Relaxed structures from a DFT study of these cases:
- W on Zn's site with added H near the interface of amorphous HfO2 on amorphous InGaZn4O7
- W on Zn's site near the interface of amorphous HfO2 on amorphous InGaZn4O7

They can include metastable forms and reference structures, such as a clean host or a free molecule. Learned potentials proposed many of the starting structures, and made any amorphous part.

A periodic cell (Ga11HHf40In11O157WZn43, charge +2, net moment 1 μB), relaxed in r2SCAN:
264
Lattice="11 0 0 0 11 0 0 0 26.5684" pbc="T T T"
O 4.365 8.592 0.133
O 10.912 7.083 0.532
O 2.93 6.453 0.669
In 1.469 2.47 0.873
O 6.743 8.95 0.942
O 9.715 9.465 0.869
Zn 7.322 7.097 1.105
Zn 0.162 10.745 1.092
O 6.185 5.524 1.29
Zn 5.904 1.767 1.434
O 1.284 4.434 1.491
Zn 2.865 8.333 1.501
O 1.865 9.93 1.513
O 5.168 10.96 1.514
In 7.987 10.476 1.588
O 10.869 1.522 2.044
Zn 4.44 5.981 1.961
Zn 3.337 0.024 2.168
Zn 10.19 7.9 2.179
O 7.789 1.394 2.326
O 2.638 1.812 2.482
O 5.408 3.235 2.547
O 8.928 4.061 2.628
Zn 5.524 9.131 2.564
Zn 6.954 4.332 2.661
O 8.443 7.201 2.745
Ga 9.304 2.295 2.793
O 4.247 7.755 2.871
Zn 1.493 5.137 3.235
O 3.475 5.365 3.58
O 0.145 6.501 3.61
O 7.078 9.913 3.611
Zn 0.991 1.78 3.744
In 3.758 3.178 3.722
O 10.254 9.141 3.925
O 4.077 10.53 4.003
In 9.106 5.639 4.066
Zn 5.873 0.234 4.407
O 1.746 3.471 4.429
Zn 8.225 8.571 4.367
O 9.947 1.8 4.533
O 7.155 4.818 4.589
Ga 3.632 6.972 4.614
O 2.22 8.32 4.553
Ga 0.43 7.936 4.752
Zn 10.137 10.864 4.828
O 5.102 2.023 4.989
O 1.299 0.244 5.105
Ga 2.784 9.997 5.132
Zn 6.437 3.314 5.442
O 8.34 7.12 5.607
O 5.122 7.361 5.634
O 10.124 4.898 5.795
Zn 1.116 4.626 5.917
Zn 6.571 6.106 6.027
Zn 9.611 3.026 6.106
O 2.482 6.03 6.183
O 9.059 10.338 6.339
O 6.125 10.88 6.465
O 0.2 7.863 6.572
Zn 5.484 8.99 6.587
Ga 1.222 1.284 6.67
Zn 4.721 1.344 6.734
O 7.835 2.372 6.804
O 5.388 4.456 6.812
O 3.389 9.467 6.825
O 0.494 2.929 6.909
Ga 7.834 0.471 7.046
In 9.539 6.503 7.244
O 2.923 1.12 7.367
Zn 2.102 7.647 7.436
Zn 3.754 5.213 7.486
Zn 10.454 9.437 7.595
O 0.248 0.22 7.81
O 7.705 5.434 7.884
O 6.507 8.301 8.153
In 6.612 3.624 8.357
Ga 2.797 10.452 8.416
O 5.252 2.026 8.502
Zn 0.647 3.755 8.718
O 10.648 5.397 8.651
O 3.529 6.882 8.71
O 9.525 8.131 8.775
O 1.618 9.055 8.804
O 7.811 0.218 8.943
O 2.599 4.149 8.883
Zn 3.345 2.373 9.231
Zn 4.764 8.271 9.157
Zn 5.845 0.358 9.265
In 6.855 6.335 9.504
O 4.352 10.142 9.464
Ga 0.413 0.757 9.572
In 7.934 9.165 9.594
O 2.253 0.694 9.85
O 10.808 2.426 9.855
O 5.287 4.971 9.935
Ga 10.403 6.023 10.321
O 7.4 3.371 10.42
In 3.044 5.699 10.39
O 10.568 10.448 10.53
O 6.155 7.922 10.591
Zn 7.845 1.511 10.686
O 0.993 6.823 10.83
In 0.938 8.886 10.755
O 8.584 6.349 10.902
O 4.021 2.256 11.122
O 6.228 0.536 11.195
Zn 5.522 3.52 11.283
In 3.964 0.096 11.475
Zn 8.516 4.444 11.639
O 10.482 4.648 11.648
Zn 10.748 2.704 11.748
O 8.208 9.342 11.701
O 2.318 4.646 12.072
O 3.887 6.798 12.15
O 2.234 9.875 12.105
Zn 9.579 10.74 12.11
O 9.066 1.641 12.249
Ga 5.453 7.742 12.248
Zn 2.622 2.751 12.292
Zn 8.457 7.563 12.534
H 10.935 8.449 12.553
O 4.922 9.467 12.572
Zn 6.721 10.388 12.64
Zn 0.741 5.544 12.922
O 1.003 1.876 12.958
Zn 2.996 8.359 13.066
O 5.256 4.032 13.172
O 6.674 7.086 13.442
Zn 3.648 5.171 13.458
O 3.842 0.672 13.608
O 8.339 4.194 13.572
Zn 1.873 0.111 13.722
O 1.464 7.201 13.775
O 9.919 9.975 13.834
O 6.66 1.693 13.941
Ga 8.354 2.338 13.902
Zn 6.596 5.082 13.971
O 9.649 6.974 14.009
O 2.99 3.104 14.324
W 10.988 8.482 14.351
O 6.933 9.734 14.474
Hf 4.893 2.26 14.646
O 0 4.389 14.598
Zn 4.731 10.212 14.728
Hf 1.159 2.748 14.941
O 4.255 8.27 14.892
O 1.665 9.4 14.908
O 9.389 1.538 15.225
O 3.176 5.656 15.251
Hf 9.374 5.34 15.356
O 1.232 0.856 15.518
Hf 8.604 10.349 15.454
O 7.315 5.914 15.594
Hf 6.468 7.819 15.564
Hf 2.496 7.486 15.787
O 5.137 3.795 16.038
O 0.441 7.374 16.023
O 4.836 0.8 16.081
O 8.285 3.817 16.213
O 8.327 8.406 16.231
O 10.438 9.639 16.212
O 7.561 0.514 16.642
O 1.783 3.374 16.788
Hf 3.393 4.626 16.984
O 5.506 6.676 17.028
O 5.768 9.216 16.962
Hf 1.304 10.446 16.993
Hf 8.763 2.145 17.233
O 9.658 5.986 17.262
O 2.762 9.025 17.252
Hf 6.601 4.763 17.372
Hf 10.045 7.975 17.507
O 2.958 6.517 17.649
Hf 5.821 0.193 17.743
O 10.209 0.891 18.092
Hf 4.478 8.073 18.135
O 1.983 0.858 18.161
O 10.163 3.479 18.2
O 7.231 2.926 18.328
O 4.803 4.4 18.477
Hf 0.89 2.428 18.573
O 0.223 9.428 18.585
O 7.556 5.855 18.837
O 8.7 8.681 18.896
O 4.699 9.975 18.981
O 7.446 0.322 19.065
O 5.061 1.578 19.225
O 2.225 3.978 19.211
Hf 9.416 5.131 19.288
O 0.264 6.878 19.296
Hf 9.31 10.634 19.58
O 5.526 7.5 19.793
Hf 4.135 3.323 20.081
Hf 1.632 5.652 20.311
Hf 7.575 7.721 20.287
Hf 1.024 8.791 20.338
Hf 7.148 2.028 20.353
O 0.562 2.056 20.527
O 8.54 3.701 20.466
Hf 4.283 0.034 20.58
O 2.67 7.526 20.555
O 2.332 10.334 20.553
O 8.979 1.202 20.775
O 10.836 4.71 20.806
O 8.921 6.473 20.958
O 10.824 10.357 21.04
O 3.245 1.74 21.14
O 5.824 3.463 21.11
O 3.483 5.018 21.233
O 8.295 9.541 21.256
O 6.089 0.562 21.447
Hf 9.95 2.792 21.634
Hf 4.611 7.378 21.658
Hf 1.514 0.75 21.852
O 4.625 9.468 21.878
O 10.956 7.982 22.013
O 6.628 8.009 22.142
O 1.332 5.914 22.377
O 5.679 5.887 22.607
Hf 10.053 5.987 22.616
O 7.784 2.51 22.652
Hf 6.498 10.064 22.725
Hf 9.833 9.813 22.829
O 10.779 1.19 22.935
O 1.65 3.244 22.956
Hf 6.494 4.073 22.991
O 1.582 9.732 23.003
Hf 2.905 4.64 23.196
O 10.212 3.998 23.26
O 8.161 5.468 23.44
O 3.511 7.289 23.357
Hf 1.498 7.723 23.471
O 4.58 3.466 23.642
O 8.237 10.828 23.561
O 8.871 8.117 23.671
O 2.326 0.989 23.776
Hf 7.024 7.083 24.081
O 5.692 0.572 24.224
Hf 0.497 2.454 24.523
O 10.925 6.713 24.486
O 6.036 8.893 24.503
Hf 7.718 1.464 24.664
O 10.718 9.646 24.714
Hf 4.034 1.862 24.872
O 2.415 5.659 24.881
O 7.159 3.548 24.98
Zn 9.094 4.082 24.977
Hf 1.806 10.424 25.005
O 9.508 2.053 25.11
O 5.543 6.084 25.224
O 2.103 8.407 25.288
Hf 3.858 7.142 25.49
O 2.366 2.901 25.589
Hf 9.816 8.081 25.655
O 3.628 0.005 25.763
O 10.943 4.077 25.771
O 8.124 7.042 25.877
O 0.787 0.859 26.056
Hf 5.527 10.159 26.097
O 7.272 0.353 26.314
Zn 5.883 4.375 26.274
O 5.097 2.569 26.375
Hf 1.071 5.602 26.445

A periodic cell (Ga11HHf40In11O157WZn43, charge +2, net moment 1 μB), relaxed in r2SCAN:
264
Lattice="11 0 0 0 11 0 0 0 26.5684" pbc="T T T"
O 4.373 8.587 0.109
O 10.903 7.115 0.568
O 2.918 6.472 0.652
In 1.536 2.524 0.803
O 6.745 8.971 0.939
O 9.712 9.508 0.882
Zn 7.329 7.125 1.148
Zn 0.159 10.798 1.06
O 6.178 5.552 1.298
Zn 5.912 1.798 1.424
O 1.317 4.465 1.467
Zn 2.856 8.369 1.454
O 1.857 9.966 1.49
O 5.182 10.987 1.502
In 7.98 10.514 1.59
Zn 4.431 6.022 1.946
O 10.907 1.59 1.986
Zn 3.336 0.065 2.118
Zn 10.183 7.957 2.205
O 7.832 1.458 2.275
O 2.671 1.874 2.434
O 5.46 3.243 2.584
O 8.951 4.142 2.643
Zn 5.529 9.177 2.57
Ga 9.341 2.372 2.732
Zn 6.977 4.381 2.67
O 8.44 7.265 2.797
O 4.24 7.803 2.849
Zn 1.505 5.167 3.219
O 3.489 5.412 3.586
O 0.161 6.517 3.642
O 7.082 9.97 3.589
Zn 1.026 1.845 3.688
In 3.78 3.218 3.722
O 10.308 9.172 3.91
O 4.069 10.568 3.946
In 9.11 5.707 4.111
Zn 5.844 0.289 4.375
O 1.762 3.515 4.43
Zn 8.238 8.676 4.444
O 10.004 1.884 4.476
O 7.157 4.896 4.595
Ga 3.676 7.037 4.58
O 2.247 8.352 4.618
Zn 10.199 10.952 4.672
Ga 0.455 7.958 4.767
O 5.07 2.08 5.031
O 1.341 0.314 5.082
Ga 2.817 10.053 5.123
Zn 6.428 3.377 5.434
O 8.345 7.2 5.693
O 5.125 7.402 5.659
Zn 1.119 4.653 5.916
O 10.129 4.963 5.867
Zn 6.593 6.163 6.048
Zn 9.629 3.068 6.07
O 8.97 10.413 6.082
O 2.474 6.053 6.223
O 6.094 10.89 6.377
Ga 1.24 1.335 6.65
O 0.163 7.928 6.587
O 7.835 2.445 6.708
Zn 5.481 9.011 6.669
Zn 4.754 1.345 6.778
O 3.465 9.581 6.817
Ga 7.775 0.539 6.9
O 5.476 4.528 6.874
O 0.49 2.968 6.951
In 9.565 6.543 7.328
Zn 10.216 9.55 7.31
O 2.925 1.195 7.414
Zn 3.796 5.242 7.438
Zn 2.143 7.627 7.419
O 0.234 0.214 7.749
O 7.777 5.495 8.036
O 6.464 8.354 8.301
In 6.713 3.627 8.378
Ga 2.834 10.512 8.402
O 5.301 2.034 8.543
O 7.837 0.308 8.723
Zn 0.664 3.889 8.733
O 10.793 5.627 8.824
O 3.631 6.858 8.767
O 9.564 8.427 8.831
O 1.817 9.004 8.771
O 2.645 4.121 8.865
Zn 3.382 2.351 9.231
Zn 4.707 8.373 9.329
Ga 0.295 0.925 9.457
Zn 5.88 0.508 9.555
In 6.763 6.428 9.575
O 4.325 10.273 9.58
In 7.824 9.346 9.709
O 2.101 0.721 9.84
O 10.666 2.572 9.822
O 5.378 4.881 10.065
In 0.344 9.031 10.126
Zn 8.325 1.388 10.411
O 7.415 3.123 10.417
In 3.34 5.517 10.371
O 10.232 10.778 10.437
Ga 10.259 5.982 10.518
O 6.075 7.968 10.801
O 8.407 6.152 10.991
O 4.074 2.061 11.126
O 7.041 10.928 11.054
Zn 5.605 3.319 11.318
O 0.234 7.345 11.291
In 3.426 10.951 11.524
H 9.664 8.348 11.6
Zn 8.417 4.256 11.655
O 8.813 8.828 11.701
Zn 10.753 2.66 11.773
O 10.42 4.592 11.755
O 2.261 4.601 11.995
O 1.693 9.768 11.953
O 3.633 6.904 12.112
O 9.094 1.609 12.316
Zn 2.668 2.677 12.334
Zn 9.543 10.689 12.255
Zn 1.937 7.922 12.407
Ga 5.153 7.923 12.418
O 4.809 9.707 12.598
Zn 8.138 7.258 12.671
Zn 6.467 10.771 12.88
O 0.992 1.809 12.954
O 5.154 3.949 13.133
Zn 0.647 5.334 13.105
Zn 3.569 5.147 13.395
O 6.399 7.021 13.482
O 3.598 0.737 13.596
O 8.19 4.105 13.592
Zn 1.196 10.817 13.698
O 6.54 1.593 13.77
Ga 8.283 2.258 13.912
O 10.2 9.942 13.883
O 1.237 7.009 13.952
Zn 6.422 4.992 14.059
O 9.625 6.854 14.068
O 2.921 3.139 14.348
O 7.212 9.624 14.276
Hf 4.769 2.212 14.63
O 10.909 4.223 14.639
Zn 4.225 10.209 14.651
W 10.721 8.184 14.887
O 4.446 8.32 14.943
O 1.573 9.258 14.946
Hf 1.113 2.611 14.966
O 9.384 1.513 15.219
O 3.285 5.679 15.188
Hf 9.25 5.137 15.398
Hf 8.718 10.348 15.371
Hf 6.516 7.851 15.537
O 1.166 0.75 15.569
O 7.302 5.88 15.555
Hf 2.634 7.536 15.672
O 4.755 0.743 16.042
O 5.124 3.758 15.998
O 8.505 8.358 16.07
O 8.152 3.678 16.23
O 0.724 7.364 16.399
O 10.456 9.627 16.364
O 7.499 0.5 16.484
O 1.771 3.341 16.774
Hf 3.378 4.633 16.925
O 5.618 6.692 17.037
O 5.948 9.206 17.007
Hf 1.357 10.351 17.05
O 9.619 5.869 17.218
O 2.935 9.077 17.176
Hf 8.675 2.023 17.333
Hf 6.588 4.769 17.405
O 3.081 6.545 17.575
Hf 10.1 7.839 17.569
Hf 5.83 0.175 17.671
O 10.213 0.832 18.112
Hf 4.559 8.065 18.101
O 1.992 0.82 18.184
O 10.123 3.411 18.212
O 7.226 3.003 18.402
O 4.775 4.406 18.433
Hf 0.88 2.39 18.557
O 0.337 9.304 18.666
O 7.555 0.482 18.905
O 7.59 5.869 18.852
O 8.704 8.686 18.892
O 4.759 9.974 18.974
O 5.088 1.576 19.206
O 2.197 3.966 19.206
Hf 9.443 5.093 19.296
O 0.149 6.654 19.269
Hf 9.323 10.606 19.601
O 5.521 7.475 19.808
Hf 4.125 3.32 20.06
Hf 7.586 7.691 20.275
Hf 7.15 2.058 20.365
Hf 1.587 5.586 20.357
O 0.532 2.026 20.512
O 8.542 3.692 20.523
Hf 1.079 8.83 20.456
Hf 4.318 0.047 20.56
O 2.628 7.456 20.613
O 2.366 10.35 20.616
O 8.958 1.178 20.806
O 10.812 4.649 20.876
O 8.903 6.442 20.994
O 3.259 1.754 21.101
O 5.809 3.479 21.106
O 10.819 10.363 21.058
O 8.278 9.545 21.25
O 3.408 4.891 21.308
O 6.128 0.543 21.41
Hf 9.944 2.762 21.656
Hf 4.618 7.387 21.68
Hf 1.531 0.806 21.871
O 4.665 9.468 21.854
O 10.949 7.918 22.031
O 6.65 7.986 22.143
O 1.303 5.829 22.44
O 5.671 5.892 22.612
Hf 10.028 5.956 22.635
O 7.747 2.508 22.675
Hf 6.555 10.031 22.681
O 1.533 3.062 22.857
Hf 9.883 9.832 22.877
O 10.768 1.118 22.991
Hf 6.455 4.078 23
O 1.474 9.675 22.995
Hf 2.783 4.468 23.241
O 10.173 3.956 23.311
O 3.525 7.379 23.377
O 8.152 5.464 23.485
Hf 1.495 7.654 23.497
O 4.55 3.44 23.623
O 8.253 10.838 23.558
O 2.477 0.873 23.714
O 8.872 8.148 23.708
Hf 7.034 7.095 24.106
O 5.688 0.596 24.223
Hf 0.391 2.459 24.549
O 10.901 6.708 24.532
O 6.064 8.915 24.487
Hf 7.693 1.464 24.649
O 2.386 5.688 24.842
O 10.701 9.693 24.781
Hf 4.061 1.817 24.858
O 7.112 3.54 24.997
Zn 9.038 4.109 25.022
Hf 1.812 10.412 24.981
O 9.463 2.063 25.182
O 5.546 6.085 25.227
O 2.078 8.405 25.303
O 2.334 2.962 25.419
Hf 3.862 7.137 25.47
Hf 9.803 8.108 25.689
O 3.622 0.005 25.806
O 10.911 4.102 25.8
O 8.119 7.051 25.909
O 0.826 0.899 26.019
Hf 5.534 10.157 26.096
O 7.257 0.364 26.306
Zn 5.856 4.383 26.298
O 5.015 2.603 26.407
Hf 1.048 5.649 26.434

A periodic cell (Ga11HHf40In11O157WZn43, charge +3, net moment 2 μB), relaxed in r2SCAN:
264
Lattice="11 0 0 0 11 0 0 0 26.5684" pbc="T T T"
O 4.339 8.537 0.138
O 2.912 6.401 0.626
O 10.884 7.088 0.551
In 1.45 2.503 0.856
O 9.68 9.479 0.855
O 6.687 8.953 0.986
Zn 7.305 7.114 1.126
Zn 0.119 10.765 1.089
O 6.148 5.552 1.288
O 1.837 9.93 1.412
Zn 5.869 1.773 1.471
O 1.233 4.455 1.469
Zn 2.821 8.316 1.461
O 5.121 10.967 1.546
In 7.95 10.479 1.601
O 10.837 1.549 2.008
Zn 4.398 5.983 1.971
Zn 3.271 0.019 2.171
Zn 10.143 7.913 2.194
O 7.775 1.426 2.272
O 2.603 1.831 2.464
O 5.37 3.256 2.562
O 8.884 4.114 2.632
Zn 5.489 9.124 2.624
Ga 9.273 2.349 2.75
Zn 6.911 4.363 2.674
O 8.396 7.244 2.781
O 4.179 7.768 2.861
Zn 1.444 5.156 3.214
O 3.424 5.387 3.593
O 0.099 6.506 3.634
O 7.026 9.954 3.61
Zn 0.958 1.823 3.722
In 3.715 3.196 3.734
O 10.244 9.159 3.895
O 3.994 10.545 4.008
In 9.049 5.684 4.097
Zn 5.781 0.263 4.397
O 1.698 3.503 4.42
O 9.937 1.866 4.487
Zn 8.196 8.667 4.457
O 7.096 4.869 4.59
Ga 3.579 7.005 4.606
O 2.172 8.341 4.573
Zn 10.132 10.932 4.676
Ga 0.39 7.947 4.763
O 5.022 2.069 5.035
O 1.256 0.276 5.103
Ga 2.731 10.012 5.171
Zn 6.372 3.366 5.466
O 5.056 7.383 5.643
O 8.285 7.171 5.677
O 10.08 4.941 5.841
Zn 1.074 4.658 5.897
Zn 6.527 6.15 6.025
Zn 9.579 3.051 6.082
O 8.9 10.381 6.075
O 2.416 6.067 6.23
O 6.013 10.863 6.407
O 0.107 7.931 6.586
Ga 1.178 1.31 6.664
O 7.784 2.407 6.72
Zn 5.39 8.985 6.65
Zn 4.674 1.327 6.777
Ga 7.715 0.498 6.919
O 0.461 2.962 6.922
O 5.446 4.533 6.908
O 3.305 9.461 6.88
In 9.515 6.516 7.295
Zn 10.173 9.554 7.309
O 2.86 1.11 7.41
Zn 3.751 5.256 7.436
Zn 2.029 7.659 7.509
O 0.138 0.237 7.776
O 7.779 5.424 8.024
O 6.388 8.29 8.245
In 6.708 3.576 8.391
O 5.238 2.036 8.533
Ga 2.72 10.451 8.461
O 7.805 0.267 8.743
Zn 0.685 3.906 8.671
O 10.79 5.633 8.761
O 3.529 6.869 8.775
O 9.413 8.42 8.773
O 2.651 4.117 8.878
O 1.587 9.043 8.911
Zn 3.352 2.337 9.244
Zn 4.66 8.342 9.284
Zn 5.856 0.529 9.522
Ga 0.307 0.92 9.481
In 6.754 6.387 9.524
O 4.289 10.24 9.564
In 7.673 9.317 9.705
O 10.75 2.609 9.795
O 2.118 0.754 9.869
O 5.356 4.889 10.102
In 10.955 8.934 10.193
O 7.411 3.045 10.439
In 3.3 5.538 10.387
Ga 10.312 5.972 10.472
Zn 8.374 1.261 10.587
O 10.294 10.88 10.623
O 6.083 7.957 10.734
O 8.437 6.119 10.902
O 6.948 10.945 11.046
O 4.089 2.051 11.179
O 0.501 7.213 11.171
Zn 5.617 3.331 11.343
O 8.859 8.757 11.516
In 3.49 10.95 11.502
Zn 8.422 4.234 11.621
Zn 10.804 2.817 11.704
O 10.415 4.669 11.779
O 2.242 4.646 12.03
O 3.671 6.931 12.133
H 8.961 9.498 12.128
O 1.732 9.941 12.198
Zn 2.661 2.741 12.286
Zn 1.999 8.015 12.308
O 9.223 1.699 12.364
Ga 5.223 7.921 12.364
Zn 10.73 0.224 12.533
Zn 8.306 7.212 12.564
O 4.843 9.685 12.606
O 0.974 1.811 12.905
Zn 6.484 10.861 12.86
Zn 0.605 5.472 13.119
O 5.158 4.009 13.169
Zn 3.556 5.195 13.432
O 6.513 7.097 13.448
O 8.236 4.172 13.591
O 3.734 0.672 13.703
O 6.59 1.676 13.773
O 10.029 9.861 13.791
Ga 8.354 2.323 13.919
O 1.242 7.171 13.907
Zn 6.502 5.069 13.962
O 9.714 6.806 13.998
Zn 1.977 10.825 13.999
O 2.918 3.086 14.287
O 6.982 9.779 14.421
Hf 4.814 2.287 14.644
O 10.909 4.283 14.664
Zn 4.68 10.199 14.732
W 10.697 8.258 14.796
Hf 1.093 2.656 14.937
O 4.416 8.3 15.075
O 1.483 9.273 15.067
O 9.459 1.524 15.211
O 3.151 5.674 15.225
Hf 8.684 10.393 15.35
Hf 9.276 5.18 15.485
Hf 6.548 7.848 15.522
O 1.214 0.791 15.559
O 7.313 5.883 15.562
Hf 2.575 7.561 15.724
O 8.601 8.299 15.749
O 5.091 3.787 16.041
O 4.883 0.804 16.077
O 8.168 3.676 16.233
O 0.526 7.283 16.29
O 10.4 9.595 16.385
O 7.566 0.56 16.495
O 1.761 3.373 16.72
Hf 3.356 4.659 16.992
O 5.609 6.708 17.022
O 6.043 9.223 17.018
Hf 1.286 10.459 17.114
O 2.796 9.075 17.276
Hf 8.765 2.05 17.38
Hf 6.562 4.848 17.39
O 9.574 5.908 17.364
O 3.057 6.579 17.603
Hf 5.918 0.221 17.689
Hf 10.218 7.814 17.797
O 10.364 0.872 18.018
O 2.1 0.911 18.147
Hf 4.565 8.13 18.067
O 10.158 3.408 18.201
Hf 0.956 2.456 18.531
O 4.832 4.442 18.453
O 7.548 3.312 18.609
O 8.657 8.722 18.743
O 0.233 9.503 18.741
O 7.7 0.662 18.88
O 7.462 5.972 18.892
O 4.752 10.04 18.89
O 2.311 4.039 19.082
O 5.204 1.633 19.192
O 0.439 7.052 19.317
Hf 9.09 4.827 19.36
Hf 9.445 10.636 19.608
O 5.52 7.605 19.784
Hf 4.19 3.331 20.06
Hf 7.612 7.745 20.238
Hf 1.633 5.633 20.291
Hf 4.345 0.065 20.507
O 0.738 2.003 20.473
Hf 7.224 2.064 20.525
O 10.883 4.617 20.547
Hf 1.125 8.818 20.455
O 2.416 10.366 20.537
O 2.709 7.493 20.672
O 9.119 1.278 20.792
O 8.535 3.721 20.919
O 8.968 6.46 20.897
O 5.837 3.531 21.108
O 8.525 9.495 21.115
O 10.932 10.415 21.11
O 3.36 1.746 21.152
O 6.203 0.441 21.324
O 3.397 4.888 21.268
Hf 10.242 2.816 21.631
Hf 4.633 7.452 21.662
Hf 1.609 0.737 21.893
O 4.58 9.529 21.888
O 10.989 7.997 22.054
O 6.678 8.13 22.128
O 1.249 5.846 22.352
O 5.728 5.952 22.525
O 7.432 2.34 22.747
Hf 9.957 6.08 22.684
O 1.491 3.108 22.83
Hf 9.836 9.816 22.81
Hf 6.349 10.115 22.84
O 10.802 1.16 22.937
Hf 6.432 4.096 23.045
O 1.681 9.681 23.013
O 10.179 4.056 23.232
Hf 2.759 4.516 23.181
O 3.547 7.302 23.366
O 8.115 5.456 23.493
Hf 1.534 7.661 23.485
O 8.186 10.751 23.545
O 4.51 3.475 23.648
O 8.928 8.009 23.606
O 2.349 0.963 23.817
Hf 7.011 7.112 24.051
O 5.618 0.536 24.225
O 10.93 6.694 24.534
O 5.947 8.853 24.537
Hf 0.449 2.386 24.559
Hf 7.671 1.447 24.663
O 10.717 9.642 24.698
O 2.37 5.671 24.807
Hf 4.012 1.859 24.91
O 7.164 3.53 25.025
Zn 9.081 4.07 24.965
Hf 1.815 10.376 25.034
O 9.48 2.015 25.069
O 5.556 6.018 25.157
O 2.091 8.36 25.308
O 2.337 2.95 25.522
Hf 3.88 7.091 25.468
Hf 9.816 8.091 25.673
O 3.605 0.01 25.82
O 10.919 4.05 25.762
O 8.082 7.136 25.872
O 0.785 0.864 26.046
Hf 5.479 10.127 26.17
O 7.223 0.308 26.297
Zn 5.894 4.369 26.307
O 5.081 2.567 26.393
Hf 1.039 5.619 26.41
